Computed values

formula  case  method  remark  C_Q (e²qQ/h) of ¹⁷O [MHz]
amorphous InGaZnO4  O atom (bonded to 1 In, 1 Ga and 2 Zn; 3.23 Å from the defect) at interstitial H (charge +1; as a hydroxyl; nearest metals Ga at 2.4 Å, Ga at 2.6 Å, In at 2.7 Å, In at 2.8 Å and In at 2.8 Å)  HSE06 on r2SCAN geometries  such values missed their lab check; a learned potential made the glass  4.34